We ran optB88-vdW//rev-vdW-DF2 on the H-transfer step from adsorbed SiH2(CH3)2 to the Co(0001) surface, SiH2(CH3)2* → SiH(CH3)2* + H* (remark: not checked against measurements) and found that its reaction energy (each species adsorbed separately) is -1.48 eV.

We ran HSE06//r²SCAN+rVV10 on the removal of one surface atom as GeCl3(g) on Cl-passivated Ge(111) slab, one Cl per top Ge atom, with 3.2 Cl per square nanometre adsorbed on it (lateral cell area of 1.25 nm²) (remark: not checked against measurements; a rebuilt layer, which a real surface needn't reach; an upper bound) and found that its removal energy (at the easiest site found, with any ligands taken from the surface) is 2.17 eV.

We ran ωB97M-V/C-PCM//B3LYP-D4 on the aqueous cleavage of the Ge-O bond of Ge(OGeH3)2(OH)-OGeH3 (a cluster model of GeO2) by acid hydrolysis with H3O⁺ (3 further explicit waters, etchant at 1 mol/L, associative path) (remark: this method missed its lab check; in ωB97M-V/SMD it lies below a neighboring minimum, so is no barrier from that side; probably too high, as the hydronium must stay beside the bond) and found that its Gibbs energy of the second transition state relative to the separated reactants (H transfer, 25 °C) is 47.9 kJ/mol.

We ran PBEsol ΔSCF on r²SCAN+rVV10 geometries on a surface Cu atom (bonded to H and 7 Cu, and to Si of the adsorbate; 0.1 Å above the adsorbate-free surface's top heavy atom; one of 3 alike) beside the adsorbed product of the step SiH4 → SiH3* + H* on clean (110) surface of copper (θ = 0.93 nm⁻²) (remark: its lab check passed, but had no case like this; the product may have lower forms) and found that its core-level Cu 2p3/2 binding energy (from the Fermi level, calibrated to one measured line) is 933.04 eV and its core-level Cu 2p3/2 binding-energy shift (relative to the substrate's own line) is 0.23 eV.